[LAK on r²SCAN geometries] amorphous phase of In-Ga-Zn-O with 2:3:1 cation stoichiometry, O atom (bonded to 2 Ga and 1 Zn; to 2 Ga and 2 Zn without the defect; 2.71 Å from the defect) at interstitial H (charge -1; as H on metal; nearest metals Ga at 1.7 Å, Zn at 1.8 Å, Ga at 2.7 Å, Ga at 3.1 Å and In at 3.2 Å) (remark: such values missed their lab check; a learned potential made the glass; usually not the lowest form at this charge): C_Q(¹⁷O) = 4.63 MHz
[r2SCAN] amorphous phase of In-Ga-Zn-O with 1:2:1 cation stoichiometry, O atom (bonded to 1 In and 2 Ga; 3.02 Å from the defect) at interstitial H (charge -1; as a hydroxyl; nearest metals Ga at 2.4 Å, Zn at 2.6 Å, In at 3.0 Å, Ga at 3.1 Å and Ga at 3.5 Å) (remark: such values missed their lab check; a learned potential made the glass; it may ionize in a larger cell; metals trap two of the electrons, and in HSE06 such forms are almost never as stable as charge +1): C_Q(¹⁷O) = 4.30 MHz, quadrupolar asymmetry parameter ηQ = 0.54
[LAK on r²SCAN geometries] amorphous In-Ga-Zn oxide (In:Ga:Zn = 1:3:2), O atom (bonded to 1 In, 1 Ga and 2 Zn at 1.94 to 2.19 Å), defect-free, quenched sample 6 (remark: such values missed their lab check; a learned potential made the glass): C_Q(¹⁷O) = 1.66 MHz
[HSE06 on r²SCAN geometries] non-crystalline Ga-Zn oxide of metal composition Ga:Zn = 5:1, O atom (bonded to 4 Ga; 3.18 Å from the defect) at interstitial H (charge +1; as a hydroxyl; nearest metals Ga at 2.3 Å, Ga at 2.4 Å, Ga at 2.7 Å, Ga at 2.9 Å and Ga at 3.1 Å) (remark: such values missed their lab check; a learned potential made the glass; the sign means little, as η is near 1): C_Q(¹⁷O) = -2.94 MHz
[r2SCAN] amorphous phase of In-Ga-Zn-O with 2:1:1 cation stoichiometry, O atom (bonded to 4 In; 2.73 Å from the defect) at an O vacancy holding two H (charge 0; as two H on metals; the missing O was bonded to 3 In; nearest metals In at 1.9 Å, In at 2.1 Å, In at 2.3 Å, In at 3.1 Å and Ga at 3.4 Å) (remark: such values missed their lab check; a learned potential made the glass; the sign means little, as η is near 1): C_Q(¹⁷O) = 3.11 MHz, quadrupolar asymmetry parameter ηQ = 0.93
[r2SCAN] amorphous phase of In-Ga-Zn-O with 4:2:3 cation stoichiometry, O atom (neighbours Ga at 1.90 Å (which has 4 O), Zn at 2.06 Å (4 O), In at 2.10 Å (4 O), In at 2.29 Å (5 O); 2.2 Å from the defect) at an O vacancy (charge +2; the missing O was bonded to 2 In, 1 Ga and 1 Zn; nearest metals In at 2.1 Å, Zn at 2.3 Å, Ga at 2.5 Å, In at 2.7 Å and In at 3.4 Å) (remark: such values missed their lab check; a learned potential made the glass): C_Q(¹⁷O) = 1.97 MHz, quadrupolar asymmetry parameter ηQ = 0.27
[HSE06 on r²SCAN geometries] non-crystalline In-Zn oxide of metal composition In:Zn = 1:2, O atom (bonded to 1 In and 3 Zn; 3.08 Å from the defect) at an O vacancy holding one H (charge -1; as H on metal; the missing O was bonded to 3 In and 1 Zn; nearest metals In at 2.2 Å, In at 2.2 Å, Zn at 2.3 Å, In at 2.3 Å and In at 3.1 Å) (remark: such values missed their lab check; a learned potential made the glass; it may ionize in a larger cell; metals trap two of the electrons, and in HSE06 such forms are almost never as stable as charge +1): C_Q(¹⁷O) = -2.41 MHz
[HSE06 on r²SCAN geometries] amorphous phase of In-Ga-Zn-O with 5:1:3 cation stoichiometry, O atom (of a hydroxyl; neighbours In at 2.21 Å (which has 6 O), In at 2.24 Å (5 O), In at 2.37 Å (6 O); H at 0.992 Å; 0.99 Å from the defect) at interstitial H (charge +1; as a hydroxyl; nearest metals Ga at 2.5 Å, In at 2.6 Å, In at 2.6 Å, In at 2.9 Å and In at 3.1 Å) (remark: such values missed their lab check; a learned potential made the glass): C_Q(¹⁷O) = -4.89 MHz, quadrupolar asymmetry parameter ηQ = 0.51
[r²SCAN with semicore states] amorphous In-Ga oxide (In:Ga = 1:5), O atom (bonded to 2 In and 2 Ga at 1.88 to 2.33 Å), defect-free, quenched sample 4 (remark: such values missed their lab check; a learned potential made the glass; the sign means little, as η is near 1): C_Q(¹⁷O) = -2.33 MHz
[HSE06 on r²SCAN geometries] amorphous In-Ga oxide (In:Ga = 2:1), O atom (bonded to 2 In and 1 Ga; 2.65 Å from the defect) at interstitial H (charge -1; as H on metal; nearest metals Ga at 1.5 Å, In at 2.5 Å, Ga at 2.6 Å, Ga at 3.1 Å and In at 3.4 Å) (remark: such values missed their lab check; a learned potential made the glass; usually not the lowest form at this charge; includes a lasting rearrangement of the glass): C_Q(¹⁷O) = 5.57 MHz
[LAK on r²SCAN geometries] amorphous In-Ga-Zn oxide (In:Ga:Zn = 5:1:6), O atom (bonded to 2 In, 1 Ga and 1 Zn at 1.95 to 2.27 Å), defect-free, quenched sample 6 (remark: such values missed their lab check; a learned potential made the glass; the sign means little, as η is near 1): C_Q(¹⁷O) = 2.15 MHz
[r²SCAN with semicore states] amorphous phase of In-Ga-Zn-O with 3:2:1 cation stoichiometry, O atom (bonded to 3 In and 1 Zn at 1.96 to 2.24 Å), defect-free, quenched sample 6 (remark: such values missed their lab check; a learned potential made the glass): C_Q(¹⁷O) = -2.04 MHz
[r²SCAN with semicore states] amorphous phase of In-Ga-Zn-O with 10:1:1 cation stoichiometry, O atom (bonded to 2 In and 1 Ga at 1.90 to 2.17 Å), defect-free, quenched sample 7 (remark: such values missed their lab check; a learned potential made the glass): C_Q(¹⁷O) = 4.93 MHz
[r²SCAN with semicore states] amorphous phase of In-Ga-Zn-O with 1:4:1 cation stoichiometry, O atom (bonded to 3 Ga at 1.81 to 1.95 Å), defect-free, quenched sample 8 (remark: such values missed their lab check; a learned potential made the glass): C_Q(¹⁷O) = 4.91 MHz
[LAK on r²SCAN geometries] amorphous Ga-Zn oxide (Ga:Zn = 1:1), O atom (bonded to 3 Ga; 3.03 Å from the defect) at interstitial H (charge -1; as H on metal; nearest metals Zn at 1.7 Å, Zn at 1.8 Å, Ga at 3.0 Å, Ga at 3.1 Å and Ga at 3.1 Å) (remark: such values missed their lab check; a learned potential made the glass; usually not the lowest form at this charge): C_Q(¹⁷O) = 5.74 MHz
[HSE06 on r²SCAN geometries] InGaZnO4 in a low-density amorphous state at 5.24 g/cm³, O atom (bonded to 1 In, 1 Ga and 1 Zn; 2.32 Å from the defect) at an O vacancy with one H 2.1 Å away (charge -1; as H on metal; the missing O was bonded to 2 Ga and 1 Zn; the metals nearest to the vacant site are Ga at 1.4 Å, Ga at 1.4 Å, Zn at 1.9 Å, Ga at 3.8 Å and In at 3.8 Å) (remark: such values missed their lab check; a learned potential made the glass; metals trap two of the electrons, and in HSE06 such forms are almost never as stable as charge +1): C_Q(¹⁷O) = -7.40 MHz
[LAK on r²SCAN geometries] non-crystalline Ga-Zn oxide of metal composition Ga:Zn = 2:1, O atom (bonded to 2 Ga and 1 Zn; 2.87 Å from the defect) at interstitial H (charge -1; as a hydroxyl; nearest metals Zn at 2.3 Å, Ga at 2.4 Å, Ga at 2.5 Å, Ga at 2.7 Å and Ga at 2.8 Å) (remark: such values missed their lab check; a learned potential made the glass; metals trap two of the electrons; includes a lasting rearrangement of the glass): C_Q(¹⁷O) = 4.82 MHz
[LAK on r²SCAN geometries] amorphous Ga-Zn oxide (Ga:Zn = 1:5), O atom (bonded to 2 Ga and 1 Zn; 3.69 Å from the defect) at interstitial H (charge +1; as a hydroxyl; nearest metals Zn at 2.5 Å, Zn at 2.6 Å, Zn at 2.6 Å, Zn at 2.7 Å and Zn at 2.7 Å) (remark: such values missed their lab check; a learned potential made the glass; includes a lasting rearrangement of the glass): C_Q(¹⁷O) = 4.61 MHz
[LAK on r²SCAN geometries] amorphous phase of In-Ga-Zn-O with 2:1:3 cation stoichiometry, O atom (bonded to 4 Zn; 2.46 Å from the defect) at an O vacancy holding one H (charge -1; as H on metal; the missing O was bonded to 2 In and 2 Zn; nearest metals In at 1.4 Å, In at 2.3 Å, Zn at 2.4 Å, Zn at 3.1 Å and Zn at 3.1 Å) (remark: such values missed their lab check; a learned potential made the glass; it may ionize in a larger cell; metals trap two of the electrons, and in HSE06 such forms are almost never as stable as charge +1): C_Q(¹⁷O) = 2.85 MHz
[HSE06 on r²SCAN geometries] amorphous phase of In-Ga-Zn-O with 1:1:4 cation stoichiometry, O atom (bonded to 4 Zn; 3.46 Å from the defect) at interstitial H (charge -1; as H on metal; nearest metals Zn at 1.6 Å, Ga at 2.2 Å, Ga at 2.6 Å, Ga at 3.0 Å and Zn at 3.1 Å) (remark: such values missed their lab check; a learned potential made the glass; usually not the lowest form at this charge; includes a lasting rearrangement of the glass): C_Q(¹⁷O) = 1.41 MHz
[r2SCAN] non-crystalline In-Zn oxide of metal composition In:Zn = 1:3, O atom (bonded to 2 In and 1 Zn; 3.10 Å from the defect) at an O vacancy (charge 0; the missing O was bonded to 1 In and 3 Zn; nearest metals Zn at 1.6 Å, Zn at 1.8 Å, Zn at 1.8 Å, In at 2.6 Å and Zn at 3.1 Å) (remark: such values missed their lab check; a learned potential made the glass): C_Q(¹⁷O) = 6.17 MHz, quadrupolar asymmetry parameter ηQ = 0.81
[r2SCAN] amorphous phase of In-Ga-Zn-O with 1:3:6 cation stoichiometry, O atom (bonded to 1 In, 1 Ga and 1 Zn; to 1 In, 2 Ga and 1 Zn without the defect; 2.60 Å from the defect) at an O vacancy holding two H (charge +2; as one H on metal and a hydroxyl; the missing O was bonded to 1 Ga and 3 Zn; nearest metals Ga at 1.6 Å, Zn at 2.1 Å, Zn at 2.1 Å, Zn at 2.6 Å and In at 3.4 Å) (remark: such values missed their lab check; a learned potential made the glass): C_Q(¹⁷O) = 2.86 MHz, quadrupolar asymmetry parameter ηQ = 0.67
[HSE06 on r²SCAN geometries] non-crystalline In-Ga oxide of metal composition In:Ga = 3:1, O atom (bonded to 3 In and 1 Ga; 2.67 Å from the defect) at an O vacancy with one H 3.6 Å away (charge -1; as H on metal; the missing O was bonded to 3 In and 1 Ga; the metals nearest to the vacant site are Ga at 1.3 Å, In at 1.7 Å, In at 2.6 Å, In at 2.6 Å and In at 3.7 Å) (remark: such values missed their lab check; a learned potential made the glass; metals trap two of the electrons, and in HSE06 such forms are almost never as stable as charge +1): C_Q(¹⁷O) = 3.45 MHz
[LAK on r²SCAN geometries] non-crystalline Ga-Zn oxide of metal composition Ga:Zn = 1:2, O atom (bonded to 2 Ga and 2 Zn at 1.84 to 2.37 Å), defect-free, quenched sample 5 (remark: such values missed their lab check; a learned potential made the glass): C_Q(¹⁷O) = 3.38 MHz